methyl-functionalized amorphous SiO2 (model of SiOCH) with 2.8 Si-CH3/nm² and 1.4 OH/nm², reaction O-[C3H9Si]* + Cu(dmap)2 → O-Cu(dmap)* + [C3H9Si]dmap (Cu(dmap)2 = bis(1-dimethylamino-2-propoxo)copper) at a full inhibitor layer of (dimethylamino)trimethylsilane (bound by SiMe3(NMe2) + H* → SiC3H9* + C2H7N; 0.7 per nm²), slab cell with a surface area of 1.45 nm² by rev-vdW-DF2//r2SCAN+rVV10 (remark: not checked against measurements; one patch of a glass that a learned potential made; the slab may have a lower form) -> transition-state energy (relative to the separated reactants) 0.72 eV, activation barrier (from the adsorbed state) 1.51 eV, reaction energy (from the separated reactants to the adsorbed products) 0.01 eV, reaction energy (from the separated reactants to the separated products) 0.50 eV
a-HfO2 (6.7 OH/nm²), reaction [C6H4N3]* + HfCp(NMe2)3 → NMe2* + [C6H4N3]Hf(C5H5)(NMe2)2* (HfCp(NMe2)3 = (cyclopentadienyl)tris(dimethylamido)hafnium) at a full inhibitor layer of benzotriazole (bound by benzotriazole + OH* → C6H4N3* + H2O; 4.2 per nm²), slab cell with a surface area of 1.19 nm² by r2SCAN+rVV10 (remark: not checked against measurements; a product has no bond to the surface, and might desorb; one patch of a glass that a learned potential made) -> reaction energy (from the separated reactants to the adsorbed products) -0.65 eV
Ru(0001) precovered with one monolayer of H in threefold fcc hollows, reaction Hf(NMe2)4 → C8H23HfN4* + H* (by C-H scission; Hf(NMe2)4 = tetrakis(dimethylamido)hafnium), slab cell with a surface area of 1.01 nm² by r2SCAN+rVV10 (remark: not checked against measurements) -> reaction energy (from the separated reactants to the adsorbed products) -0.44 eV
amorphous Al2O3 with 7.2 OH per nm², reaction butanal → butanal* (bound by its C and its O, with one of the surface's OH pulled off it and onto the C in the product's settled form), 1.11 nm² cell by rev-vdW-DF2//r2SCAN+rVV10 (remark: r2SCAN+rVV10 missed its lab check on barriers; includes a surface proton's move; one patch of a glass that a learned potential made; the slab has a lower form) -> activation barrier (from the adsorbed state) 1.38 eV
pristine TiN(100), reaction [C6H6N]* + GaCl3 → Cl* + [C6H6N]GaCl2 at a full inhibitor layer of aniline (bound by aniline → C6H6N* + ½ H2; 4.5 per nm²), slab cell with a surface area of 1.78 nm² by rev-vdW-DF2//r2SCAN+rVV10 (remark: not checked against measurements; an unconfirmed saddle) -> transition-state energy (relative to the separated reactants) 0.83 eV
bare Cu(111), reaction [C6H6N]* + SiH2(NEt2)2 → NEt2* + [C6H6N]SiH2(NEt2) (SiH2(NEt2)2 = bis(diethylamino)silane) at a full inhibitor layer of aniline (bound by aniline → C6H6N* + ½ H2; 5.4 per nm²), 1.48 nm² cell by rev-vdW-DF2//r2SCAN+rVV10 (remark: not checked against measurements; a surface atom is drawn up, over an unknown barrier) -> reaction energy (from the separated reactants to the adsorbed products) 1.69 eV
β-phase Si3N4 (0001) facet with areal densities [Si-H] = 6.0 nm⁻² and [NH] = 6.0 nm⁻², reaction Si-H* + MoF6 → Si-F* + MoHF5, in-plane cell area 1.50 nm², pressure of the gas 10 Pa by transition-state theory on rev-vdW-DF2//r2SCAN+rVV10 (remark: this method missed its lab check on sticking probabilities) -> log10 of the reverse rate constant in s⁻¹ (250 °C) 2.7, log10 of the reaction probability per collision (250 °C) -9.6
(2×1)-O/W(110) with 1/2 ML of O at 3-fold sites, MoCl5 adsorbed on a full inhibitor layer of butanethiol (bound by BuSH → C4H9S* + ½ H2; 5.3 per nm²), less one molecule per cell,, in-plane cell area 1.70 nm², pressure of the gas 10 Pa by transition-state theory on optB88-vdW//r2SCAN+rVV10 (remark: not checked against measurements; each molecule is taken to wait as the bound ion; the adsorbed precursor is ionized, so this holds only at about one per cell; the reference layer relaxed to a lower form; with estimated vibrations) -> log10 of the equilibrium fractional coverage by the intact molecule, ignoring reactions (400 °C) -1.2
clean Mo(110), reaction AlCl3 → AlCl* + Cl* + Cl* at a full inhibitor layer of butanethiol (bound by BuSH → C4H9S* + ½ H2; 5.9 per nm²), slab cell with a surface area of 1.54 nm² by rev-vdW-DF2//r2SCAN+rVV10 (remark: not checked against measurements; from a constrained structure, not a true saddle; the inhibitors move aside, over an unknown barrier; the top may be a constrained point on the way into the layer) -> transition-state energy (relative to the separated reactants) 1.89 eV
disordered RuO2/Ru(0001) with 3.8 OH nm⁻², a stand-in for ruthenium's native oxide, reaction O-H* + Ru(EtCp)2 → O-Ru(EtCp)* + EtCpH (Ru(EtCp)2 = bis(ethylcyclopentadienyl)ruthenium) at a full inhibitor layer of butanethiol (bound by BuSH + OH* → C4H9S* + H2O; 3.8 per nm²), less one molecule per cell,, slab cell with a surface area of 1.57 nm² by r2SCAN+rVV10 (remark: not checked against measurements; a spectator ligand has slipped on or left its metal; an unconfirmed saddle; one patch of a glass that a learned potential made; the reference layer relaxed to a lower form) -> activation barrier (from the adsorbed state) 3.74 eV
Ge(100)-(2×1), with one H on each dimer atom, MoOCl4 adsorbed, 1.28 nm² cell, gas at 10 Pa by transition-state theory on HSE06-D3(BJ)//r2SCAN+rVV10 (remark: not checked against measurements; an electron probably moves on adsorption; its electronic state is in doubt) -> log10 of the equilibrium fractional coverage by the intact molecule, ignoring reactions (250 °C) -1.7